DFT results

[r²SCAN+rVV10] interstitial N at the coincidence interface of B20 CoSi(001) with two sheets of graphene, most stable site, one solute atom per 0.77 nm², matched at 4:15 surface cells, rotated by 15°, graphene strained by 0.8% and -3% (remark: an idealized interface, with no sites tried inside the graphene; r2SCAN probably overstates its magnetism; may not be fully relaxed; the host has moments that may be an artifact; the interface was relaxed in a higher electronic state): minimum N-Si distance from the solute = 1.71 Å, minimum N-Co distance from the solute = 2.07 Å, atoms-in-molecules (AIM) charge of the N solute atom = -2.05 e, magnetic moment of the N solute (Hirshfeld) = 0.01 Bohr magnetons, atomic volume of the N solute (Voronoi) = 12.0 Å³